Simulation summary

## single Ru self-adatom on Ru(0001) under 3% biaxial tension
transition-state theory on r2SCAN+rVV10 results
remark: not checked against measurements
Γ_hop per path in the easiest direction at 25 °C: 920 s⁻¹
Γ_hop per path in the easiest direction at 100 °C: 77000 s⁻¹
Γ_hop per path in the easiest direction at 250 °C: 1.2e+07 s⁻¹
Γ_hop per path in the easiest direction at 400 °C: 2e+08 s⁻¹

## bare monoclinic HfO2(001), ordered monolayer of the carboxylic acid C12H24O2 (R-COOH → RCOO* + H*, R = undecyl, H* on a surface anion), 3.79 molecules per nm², 1 per cell
BEEF-vdW on rev-vdW-DF2 geometries results
remark: this kind of calculation missed its lab check; such changes were mostly too negative; includes a rearrangement of the surface
work function change upon coating (vacuum level shift, no band bending): -1.68 eV